Simulation summary

compound & case & functional & remark & ΔE_form (ref. BH3(g) and H2(g)) [eV] \\
\hline
BH2* on hfac-precovered Rh(111) (1.3 hfac/nm²) & 1.57 nm² cell, hfac: hexafluoroacetylacetonate & r²SCAN+rVV10//rev-vdW-DF2 & the same calculation in rev-vdW-DF2 missed its lab check on clean surfaces; the slab's lower magnetic state isn't used & -2.50 \\